Computed values

| Formula | Symmetry | Functional | Energy of formation [eV per atom] |
|---|---|---|---|
| Pt8Cu2ZnHg | I4/mmm | PBEsol | -0.1 |
| MgBeSn2P4 | I-4 | r²SCAN | -0.3 |
| VSiGe | P3_212 | PBEsol | -0.4 |
| Zr2AlC | R-3m | PBEsol | -0.7 |
| VTaAl6 | P4/mmm | PET-MAD-S 1.6 (machine-learned potential) | -0.4 |
| Ta2V3Fe | R-3m | r2SCAN+rVV10 | -0.1 |
| SrRu2As2 | I4/mmm | SevenNet-0 (machine-learned potential) | -0.7 |
| CaLaPb6 | Fm-3m | r²SCAN | -0.5 |